First-principles data

At the HSE06 level, a defect pair of a sulfur atom occupying an oxygen lattice site and a sulfur atom occupying an oxygen lattice site in monoclinic HfO2 [P2_1/c] (remark: S_O–S_O(+6) may not be converged; the host may rearrange around S_O–S_O(+6); a level of S_O–S_O may be missing) shows a total magnetic moment in charge state +6 of 0 μ_B.
According to r²SCAN, Cu2CoSc8(010) surface [C2/m] (Cu2CoSc8 termination above Cu2CoSc8) has a sphere-integrated magnetic moment of the topmost cobalt atoms of 0.05 μ_B.
At the r²SCAN level, a neutral oxygen-site vacancy in β-TaON (μ_O at the O-rich limit) shows an E_f of 5.87 eV.
At the r²SCAN level, scheelite NbLuO4(101) surface (O termination above Lu, from the bulk band edges) shows a valence band maximum below the vacuum level of 6.00 eV.